nickel stannate [R3c] by r2SCAN+U and HSE06 => εs 10.4; vs experimental value: NiSnO3 (phase not stated): static permittivity 10 (ceramic, 293 K, at 1 MHz)